Simulation summary

- H-terminated Si0.5Ge0.5(100)-(2×1) (one H per dimer atom) after adsorption of 6.5 O atoms/nm², removal of one surface atom as GeO(g), lateral cell area of 1.23 nm²: r²SCAN+rVV10 (remark: not checked against measurements; a rebuilt layer, which a real surface needn't reach; an upper bound; one random arrangement of the alloy) E_removal (easiest site found, any ligands from the surface) 4.63 eV
- Si(100)-(2×1), with one Cl on each dimer atom, after replacing 5.1 Cl per nm² by F, removal of one surface atom as SiF2(g), 1.18 nm² cell: HSE06//r²SCAN+rVV10 (remark: not checked against measurements; an upper bound) E_removal (easiest site found, any ligands from the surface) 4.68 eV
- initially bare α-Al2O3(0001), after adsorbing 2.9 HCl per nm², removal of one surface atom as H2O(g), 1.37 nm² cell: rev-vdW-DF2//r²SCAN+rVV10 (remark: not checked against measurements; an upper bound) E_removal (easiest site found, any ligands from the surface) 2.62 eV
- NH2/NH-bearing a-Si3N4 + 6.9 HF(ads)/nm² in a rearranged geometry, removal of one surface atom as NH3(g), lateral cell area of 1.16 nm²: r²SCAN+rVV10 (remark: not checked against measurements; a rebuilt layer, which a real surface needn't reach; an upper bound; one patch of a glass that a learned potential made) E_removal (easiest site found, any ligands from the surface) 0.50 eV
- clean (100) surface of MgO following HCl adsorption to a coverage of 5.7 molecules/nm², removal of one surface atom as H2O(g), lateral cell area of 1.41 nm²: r²SCAN+rVV10 (remark: not checked against measurements; a rebuilt layer, which a real surface needn't reach; an upper bound) E_removal (easiest site found, any ligands from the surface) 2.42 eV
- O-substituted TiN(100) (8.4 N per nm² replaced, starting from the bare surface), removal of one surface atom as Ti(g), lateral cell area of 0.71 nm²: r²SCAN+rVV10 (remark: not checked against measurements; an upper bound) E_removal (easiest site found, any ligands from the surface) 6.13 eV
- initially bare Rh(111), after adsorbing 1.3 H per nm², removal of one surface atom as Rh(g), 0.75 nm² cell: rev-vdW-DF2//r²SCAN+rVV10 (remark: not checked against measurements; an upper bound; its electronic state is in doubt; r2SCAN+rVV10's magnetism here may be an artefact) E_removal (easiest site found, any ligands from the surface) 7.40 eV
- OH-covered bixbyite-type Y2O3(111) with 3.1 nm⁻² bridge-bonded OH, after one-for-one Cl-for-OH exchange of 3.1 OH nm⁻², removal of one surface atom as YCl3(g), lateral cell area of 1.94 nm²: rev-vdW-DF2//r²SCAN+rVV10 (remark: not checked against measurements; an upper bound) E_removal (easiest site found, any ligands from the surface) 8.08 eV
- Ru(0001) slab, initially bare, with O surface coverage of 4.0 atoms per square nanometre, removal of one surface atom as Ru(g), lateral cell area of 0.76 nm²: RPBE//r²SCAN+rVV10 (remark: not checked against measurements; an upper bound) E_removal (easiest site found, any ligands from the surface) 7.64 eV
- restructured clean m-HfO2(001) after adsorption of 2.8 HF molecules per nm², removal of one surface atom as H2O(g), lateral cell area of 1.05 nm²: rev-vdW-DF2//r²SCAN+rVV10 (remark: not checked against measurements; a rebuilt layer, which a real surface needn't reach; an upper bound) E_removal (easiest site found, any ligands from the surface) 1.96 eV
- InGaZnO4 (amorphous, initially bare) after HF adsorption to a surface coverage of 7.7 per square nanometer, removal of one surface atom as ZnF2(g), lateral cell area of 1.16 nm²: r²SCAN+rVV10 (remark: not checked against measurements; a rebuilt layer, which a real surface needn't reach; an upper bound; one patch of a glass that a learned potential made) E_removal (easiest site found, any ligands from the surface) 4.03 eV
- hydroxylated rutile SnO2(110), with 4.7 terminal OH and 4.7 bridging OH per nm², after replacing 9.3 OH per nm² by Cl, removal of one surface atom as SnCl4(g), lateral cell area of 1.29 nm²: rev-vdW-DF2//r²SCAN+rVV10 (remark: not checked against measurements; an upper bound; sensitive to the slab's thickness) E_removal (easiest site found, any ligands from the surface) 3.83 eV
- 2D MoS2 (one monolayer thick) after uptake of 11.5 Cl atoms per nm², removal of one surface atom as MoCl5(g), lateral cell area of 1.40 nm²: rev-vdW-DF2//r²SCAN+rVV10 (remark: not checked against measurements; a rebuilt layer, which a real surface needn't reach; an upper bound) E_removal (easiest site found, any ligands from the surface) 1.02 eV
- Pt(111) slab, initially bare, with Cl surface coverage of 1.2 atoms per square nanometre, removal of one surface atom as Pt(g), lateral cell area of 0.80 nm²: RPBE//r²SCAN+rVV10 (remark: not checked against measurements; an upper bound; r2SCAN+rVV10's magnetism here may be an artefact) E_removal (easiest site found, any ligands from the surface) 5.29 eV
- clean (100) surface of cubic TaN after uptake of 15.6 Cl atoms/nm², removal of one surface atom as TaCl5(g), lateral cell area of 0.77 nm²: r²SCAN+rVV10 (remark: not checked against measurements; a rebuilt layer, which a real surface needn't reach; an upper bound; r2SCAN+rVV10's magnetism here may be an artefact; the slab may be too thin; the starting surface has a lower form) E_removal (easiest site found, any ligands from the surface) 7.05 eV
- clean (110) surface of molybdenum, removal of one surface atom as Mo(g), lateral cell area of 0.84 nm²: RPBE//r²SCAN+rVV10 (remark: not checked against measurements; an upper bound) E_removal (easiest site found, any ligands from the surface) 7.07 eV
- W(110) slab, initially bare, with O surface coverage of 21.2 atoms per square nanometre, removal of one surface atom as WO2(g), lateral cell area of 0.85 nm²: r²SCAN+rVV10 (remark: not checked against measurements; a rebuilt layer, which a real surface needn't reach; an upper bound; this coverage is unstable against its neighbours, or a lower structure was missed) E_removal (easiest site found, any ligands from the surface) 6.16 eV
- Al(111) slab, initially bare, with O surface coverage of 4.8 atoms per square nanometre, removal of one surface atom as Al(g), lateral cell area of 0.83 nm²: RPBE//r²SCAN+rVV10 (remark: not checked against measurements; an upper bound) E_removal (easiest site found, any ligands from the surface) 3.99 eV
- initially clean monoclinic ZrO2(-111) with 5.3 O per nm² each replaced by 2 Br, removal of one surface atom as ZrBr4(g), lateral cell area of 1.33 nm²: HSE06//r²SCAN+rVV10 (remark: not checked against measurements; a rebuilt layer, which a real surface needn't reach; an upper bound) E_removal (easiest site found, any ligands from the surface) 2.05 eV
- clean (110) surface of GaAs following HF adsorption to a coverage of 4.4 molecules/nm², removal of one surface atom as GaF(g), lateral cell area of 1.35 nm²: rev-vdW-DF2//r²SCAN+rVV10 (remark: not checked against measurements; an upper bound) E_removal (easiest site found, any ligands from the surface) 2.91 eV
- initially bare RuAl(110), after adsorbing 23.9 F per nm², removal of one surface atom as AlF3(g), 1.00 nm² cell: RPBE//r²SCAN+rVV10 (remark: not checked against measurements; a rebuilt layer, which a real surface needn't reach; an upper bound; r2SCAN+rVV10's magnetism here may be an artefact) E_removal (easiest site found, any ligands from the surface) 1.67 eV
- anatase TiO2(101), initially without adsorbates, modified by swapping 1.7 O per square nanometre for 2 Br apiece, removal of one surface atom as TiBr4(g), lateral cell area of 1.16 nm²: HSE06//r²SCAN+rVV10 (remark: not checked against measurements; an upper bound) E_removal (easiest site found, any ligands from the surface) 5.53 eV
- In2O3(111) (bixbyite phase, fluorinated, 3.4 μ-F/nm²) + 1.1 adsorbed HF/nm², removal of one surface atom as InF3(g), lateral cell area of 1.78 nm²: RPBE//r²SCAN+rVV10 (remark: not checked against measurements; a rebuilt layer, which a real surface needn't reach; an upper bound) E_removal (easiest site found, any ligands from the surface) 3.35 eV
- Cu(110) slab, initially bare, with F surface coverage of 16.7 atoms per square nanometre, removal of one surface atom as Cu(g), lateral cell area of 0.72 nm²: rev-vdW-DF2//r²SCAN+rVV10 (remark: not checked against measurements; a rebuilt layer, which a real surface needn't reach; an upper bound) E_removal (easiest site found, any ligands from the surface) 3.79 eV
- AlN(10-10), with one NH2 on each top Al and one H on each top N, after adsorbing 2.2 HCl per nm², removal of one surface atom as NH3(g), lateral cell area of 0.93 nm²: rev-vdW-DF2//r²SCAN+rVV10 (remark: not checked against measurements; an upper bound) E_removal (easiest site found, any ligands from the surface) 0.80 eV
- β-Ga2O3 (010) facet (fluorinated, rearranged, F in terminal and bridging positions) after an areal HF uptake of 5.8 nm⁻², removal of one surface atom as GaF3(g), lateral cell area of 1.37 nm²: HSE06//r²SCAN+rVV10 (remark: not checked against measurements; a rebuilt layer, which a real surface needn't reach; an upper bound) E_removal (easiest site found, any ligands from the surface) 2.40 eV
- bare buckled-dimer Ge(100), p(2×2) cell, following HCl adsorption to 3.1 × 10¹⁴ molecules cm⁻², removal of one surface atom as GeCl(g), lateral cell area of 1.28 nm²: RPBE//r²SCAN+rVV10 (remark: not checked against measurements; an upper bound) E_removal (easiest site found, any ligands from the surface) 3.68 eV
- initially bare wurtzite ZnO(10-10) with 4.5 O/nm² each replaced by 2 Br, removal of one surface atom as ZnBr2(g), lateral cell area of 1.34 nm²: HSE06//r²SCAN+rVV10 (remark: not checked against measurements; a rebuilt layer, which a real surface needn't reach; an upper bound) E_removal (easiest site found, any ligands from the surface) 1.48 eV
- initially bare Ag(111), after adsorbing 20.8 Cl per nm², removal of one surface atom as Ag(g), 0.86 nm² cell: RPBE//r²SCAN+rVV10 (remark: not checked against measurements; a rebuilt layer, which a real surface needn't reach; an upper bound) E_removal (easiest site found, any ligands from the surface) 2.20 eV
- OH-terminated α-quartz SiO2(0001) (9.7 geminal OH per nm²) after uptake of 5.6 HCl per nm², removal of one surface atom as H2O(g), lateral cell area of 1.44 nm²: HSE06//r²SCAN+rVV10 (remark: not checked against measurements; an upper bound) E_removal (easiest site found, any ligands from the surface) 0.76 eV
- (0001)-oriented GaN with NH2 (θ = 0.75) and NH3 (θ = 0.25) on separate top Ga atoms, after F-for-NH2 substitution at an areal density of 2.9 × 10¹⁴ cm⁻², removal of one surface atom as GaF3(g), lateral cell area of 1.05 nm²: RPBE//r²SCAN+rVV10 (remark: not checked against measurements; an upper bound; the polar slab has an unscreened field) E_removal (easiest site found, any ligands from the surface) 6.68 eV
- initially bare diamond(100), with symmetric dimers (2×1), after adsorbing 15.8 F per nm², removal of one surface atom as CF2(g), 1.01 nm² cell: HSE06//r²SCAN+rVV10 (remark: not checked against measurements; an upper bound; r2SCAN+rVV10's magnetism here may be an artefact) E_removal (easiest site found, any ligands from the surface) 7.60 eV